Calculated properties

Crystal  Space group  Functional  Remark  Result
CuCoO2 delafossite  -  r²SCAN  -  highest zone-centre line's slope with pressure 4.34 cm⁻¹ per GPa; highest zone-centre line's Grüneisen parameter 1.18; highest Raman-active line's slope with pressure 4.15 cm⁻¹ per GPa; least Grüneisen parameter of a zone-centre line above 50 cm⁻¹ -0.35; bulk modulus under hydrostatic pressure 195 GPa; highest vibration at Γ, without the longitudinal shift 721 cm⁻¹
BiOF  Pnma  r²SCAN  -  energy of formation -1.93 eV per atom
YPd2Si2  I4/mmm  PBEsol  -  net moment 0.00 μB per atom
CaMgBr4  R-3m  DD-r2SCANH with spin-orbit coupling  -  theoretical band gap 6.89 eV
BaSrNb2O6  P4/mmm  r²SCAN  -  density 6.25 g/cm³; energy above competing phases 2 meV/atom; cohesive energy 6.48 eV/atom; states at Fermi level 0.24 per eV per atom
behierite (tantalum orthoborate)  -  HSE06  -  theoretical band gap 5.25 eV
BaSrNH  P3m1  r2SCAN+rVV10  -  density 4.76 g/cm³; energy above competing phases 32 meV/atom; cohesive energy 3.57 eV/atom
Sc2MgGa2  P4/mbm  r²SCAN  -  net moment 0.00 μB per atom
WSiO4  C2/m  PBEsol  -  volume 9.4 Å³ per atom
Nb2VSnH  Ama2  r²SCAN  -  density 8.17 g/cm³; energy above competing phases 23 meV/atom; cohesive energy 4.87 eV/atom; states at Fermi level 0.30 per eV per atom
NdW6Si2  I4/mmm  r²SCAN  4f moments left out  net moment 0.00 μB per atom
MgHgIn  P4mm  r²SCAN  -  share of sunlight that a flat surface absorbs 10 %; plasmonic quality −ε1/ε2 at 250 nm 3.77; reflectance at 250 nm 83 %; transmittance of daylight through a film 10 nm thick 19 %; contrast of the reflectance between polarisations at 250 nm 0 points